First-principles data

formula  functional  remark  result
ZrO2 (001) (baddeleyite type) with an Ag (001) overlayer  r2SCAN+rVV10 with HSE06 band edges  -  Schottky barrier Φ_n 1.11 eV
cubic InP (110) grown on tetragonal BaSrTi2O6 (110) [perovskite (100)]  r2SCAN+rVV10 with HSE06 band edges  -  valence band offset E_v(InP) − E_v(BaSrTi2O6) 1.94 eV; conduction band offset E_c(InP) − E_c(BaSrTi2O6) 0.02 eV
film of V3Al on a-ZrO2  r2SCAN meta-GGA  a learned potential made the glass; this method failed a lab check: effective work function on HfO₂  EWF 3.849 eV
tetragonal MoO2 (100)/cubic MgAg (110) junction  r2SCAN+rVV10  -  work of interfacial separation 1.53 J/m2; d_min (film–substrate) 1.92 angstrom; contact potential across the interface 2.08 eV